Crystal  Symmetry  System  Method  Lowest zone-center optical phonon frequency (negative if imaginary) [cm⁻¹]
ZrSiO4  P63mc  -  DFT-r2SCAN  15.30
AuSr2  Pnnm, orthorhombic  -  DFT-PBEsol  39.33
CuPdTa  P-6m2, hexagonal  -  EAM (force field)  -47.07
Ca6Se3S2  C2/m, monoclinic  -  DFT-PBEsol  106.0
NbSi4C5  P3m1, trigonal  -  DFT-PBEsol  33.82
PbHgS2  P-4m2, tetragonal  -  DFT-PBEsol  16.98
BiTaO4  I41/a  -  DFT-PBEsol  50.38
CaRbCO3F  P-6m2, hexagonal  -  vdW-DF3-opt2  57.39
ZnCoTi  Cmcm, orthorhombic  -  MACE-MPA-0 (machine-learned potential)  92.92
SnPb3O6  R-3, rhombohedral  at 3 GPa  DFT-PBEsol  63.82
Ga2Nb6C  P4/mmm, tetragonal  -  DFT-PBEsol  131.2
W5Ta  Cmmm, orthorhombic  -2.4% uniaxial strain along [001]  EAM (force field)  123.7